First-principles data

PBEsol gives Ta3V3Rh2 (R32) a C33 of 351.9 GPa, a C44 of 133.4 GPa, a ν (Hill average) of 0.298, a longitudinal sound speed in the polycrystalline material of 5.535 km/s, a polycrystalline shear wave velocity of 2.967 km/s and a Θ_D (elastic) of 400.4 K.
PBEsol+SOC predicts that a (100)-oriented MoCr3Rh4 surface (I4/mmm, tetragonal) (film 3.7 angstroms in thickness) (remark: not the ground state; doubtful) has a near-Fermi-level density of states (DOS, window half-width ≈ 0.2 eV) of 1.676 states/eV per atom, a highest spin magnetic moment among all atomic sites of 2.721 μ_B and a maximum magnitude of the site-projected orbital moment of 0.025 μ_B.
r²SCAN predicts that a neutral Au vacancy in CaAuAs (P31m, trigonal) (supercell size: 27 atoms) has an average outward relaxation of the first-neighbor shell around the defect of -0.017 Å and a largest host-atom relaxation distance of 0.126 Å.
HSEsol predicts that a (001)-oriented BeP2 surface (P4_12_12, tetragonal) (film 8.5 angstroms in thickness) (remark: doubtful: it includes the strain energy of another functional's geometry) has a specific surface energy of 0.9 J/m².
SevenNet-0 (machine-learned potential) gives V3MoB4 (Pm, monoclinic) an E_f of -0.8 eV/atom.
HSE06 gives La8SbPTe6 (C2/m, monoclinic) a near-Fermi-level density of states (DOS, window half-width ≈ 0.4 eV) of 0.426 states/eV per atom.
r²SCAN gives a Pb dopant on a Sn site in CaSnS2 (P4/nmm, tetragonal) (sublattice concentration 1/8) a substitution energy E_sub of -0.6 eV.
r²SCAN predicts that a Ni dopant on a Co site in Hf2Ir2Co2InAl (P-4m2, tetragonal) (sublattice concentration 1/8) has a substitution energy E_sub of 0.0 eV.
PBEsol gives CoPt2Ni3 (P-3m1, trigonal) a C13 of 139.9 GPa, a C33 of 415.3 GPa, a C44 of 98.58 GPa, a highest spin magnetic moment among all atomic sites of 1.884 μ_B, a ν (Hill average) of 0.295 and a longitudinal sound speed in the polycrystalline material of 5.312 km/s.
r²SCAN predicts that Hf3Ru4In (C2/m, monoclinic) has a theoretical energy band gap of 0.0 eV.
HSEsol gives a (110)-oriented YCuSi3 surface (P2/m, monoclinic) (film 8.4 angstroms in thickness) (remark: doubtful: it includes the strain energy of another functional's geometry) a specific surface energy of 1.1 J/m².
r²SCAN gives a neutral Be-on-Zn antisite in Be2ZnTe3 (Cc) (36-atom cell, from the pure elements) an E_f of 0.2 eV.
SevenNet-0 (machine-learned potential) gives neutral H at an interstitial site in La2AlGe2 (P4/mbm, tetragonal) (30 atoms per supercell, pure elements as reference) an E_f of -0.5 eV.
HSE06 predicts that Sn substituting for Ga (site 3 of 6) in Ga6AlN2P5 (Cm) (1 in 12) has a theoretical maximum gap around the Fermi energy of 1.475 eV and a theoretical occupied-unoccupied gap of 0.000 eV.
PBEsol gives a neutral Co-on-Au antisite in Sc5Co2Au (Fmmm) (32-atom cell, from the pure elements) an E_f of 1.5 eV.
r²SCAN predicts that a neutral H interstitial in Zn7Al (C2/m) (32-atom cell, Al-rich) has an E_f of 0.9 eV.
WC gives a (11-20)-oriented SiSn surface (P6_3mc, hexagonal) (slab thickness 8.4 Å, H-passivated) a VBM depth below vacuum of 4.7 eV.
PBEsol gives HfTi2SiO8 (Cmm2, orthorhombic) an E_f of -3.1 eV/atom.
r²SCAN gives a (100)-oriented La4RuAu surface (C2/c, monoclinic) (film 8.3 angstroms in thickness) a near-Fermi-level density of states (DOS, window half-width ≈ 0.2 eV) of 1.166 states/eV per atom.
PBEsol gives a (001)-oriented Pb2HgS3 surface (C2/m, monoclinic) (film 12.0 angstroms in thickness) a theoretical smallest direct gap of 1.087 eV.
r²SCAN gives a (001)-oriented ScIrAl2 surface (Cmcm, orthorhombic) (film 3.5 angstroms in thickness) a work function of 3.6 eV.
DD-RSH-CAM gives a La dopant on a Sr site in Sr3MoO6 (R-3, rhombohedral) (sublattice concentration 1/12) a theoretical occupied-unoccupied gap of 3.231 eV, a net spin magnetic moment per cell of 1 μ_B and a highest spin magnetic moment among all atomic sites of 0.616 μ_B.
r²SCAN+D3(BJ) predicts that a Cl dopant on a S site (next to 3 Sn) in HfSn3S2Se6 (Pm, monoclinic) (sublattice concentration 1/8) has a substitution energy E_sub of -0.8 eV.
HSEsol gives Hg5S2Te3 (I-4m2, tetragonal) a theoretical energy band gap of 0.0 eV.